Computed values

Calculations on the pre-reactive complex for gas-phase ligand exchange between Al(CH3)2Cl and SiH2Cl2 to form Al(CH3)Cl2 and SiH2ClCH3 (multiplicity = 1) with ωB97X-D3(BJ) yield an aluminum–carbon distance for the bond that the reaction cleaves of 1.94 Å, a Mayer bond order for the aluminum–carbon bond that undergoes cleavage in the reaction of 1.10, a silicon–chlorine distance for the bond that the reaction cleaves of 2.10 Å, a Mayer bond order for the silicon–chlorine bond that undergoes cleavage in the reaction of 0.97, a r(Al–Cl) for the bond made in the reaction of 2.55 Å and a MBO of the Al–Cl bond that forms in the reaction of 0.32.
Calculations on the gas-phase silylation AlH(CH3)2 + Si2H6 → AlH(SiH3)(CH3) + SiH3CH3 with ωB97X-D3(BJ) yield a reacting Al-C bond length in reactant 1 of 1.95 Å, a Mayer bond order of the first reactant's reacting aluminum–carbon bond of 1.06, a Hirshfeld partial charge on the Al atom of the first reactant of 0.55 e, an interatomic distance of the second reactant's Si–Si bond involved in the reaction of 2.33 Å, a Mayer bond order of the reacting Si–Si bond in the second reactant of 0.95 and a Hirshfeld partial charge on Si at the reaction site of the second reactant of 0.2 e.
Calculations on the pre-reactive complex for gas-phase ligand exchange between Ir(CH2CHCH2)(CO)3 and AlCl3 to form IrCl(CO)3 and Al(CH2CHCH2)Cl2 (multiplicity = 1) with ωB97X-D3(BJ) yield a r(Al–C) for the bond made in the reaction of 2.97 Å and a MBO of the Al–C bond that forms in the reaction of 0.05.
With PBE0-D3(BJ), we obtain for gaseous AlMeCl2(PMe3) an interatomic distance between the central aluminum atom and the carbon atom of the ligand of 1.946 Å, an interatomic distance between the central aluminum atom and the chlorine atom of the ligand of 2.149 Å, an interatomic distance between the central aluminum atom and the phosphorus atom of the ligand of 2.432 Å, an IAO charge on the central Al of 0.85 e and a q(Al) of the central atom from Bader analysis of 2.36 e.